Relaxed structures from a DFT study of gaseous MoCl3(NCMe); name: (acetonitrile)trichloromolybdenum

They can include metastable forms and fragments. An ion may have rearranged or come apart. Learned potentials proposed many of the starting structures.

The anion of MoCl3(NCMe) (2 C, 3 Cl, 3 H, 1 Mo and 1 N atoms, charge -1, triplet), relaxed in ωB97X-D3(BJ):
10
pbc="F F F"
Mo 0.893 -1.163 -0.548
Cl -0.266 -1.991 -2.373
Cl 2.103 -3.067 0.279
Cl 1.991 0.616 -1.669
C -0.948 1.378 0.65
C -0.272 0.067 0.483
N -0.144 -0.969 1.173
H -1.769 1.445 -0.069
H -0.247 2.181 0.412
H -1.34 1.503 1.663
